Simulation summary

HSE06 ΔSCF on r2SCAN+rVV10 geometries predicts that a surface Ga atom (bonded to 5 O; 4.4 Å below the adsorbate-free surface's top heavy atom) beside intact adsorbed SiHCl3 on amorphous InGaZnO4 with a surface OH density of 6.9 nm⁻² (surface coverage 0.86 nm⁻²) (remark: its lab check passed, but had no case like this; one small patch, and a learned potential made the glass; the surface is metastable, as it has a lower form; its calibration, in a metal, may not carry over; at best metastable, as a reacted form is lower; a bond of the surface opens) has a Ga 2p3/2 BE (vs. E_vac of the adsorbate-free surface, one-point calibration to experiment) of 1121.98 eV.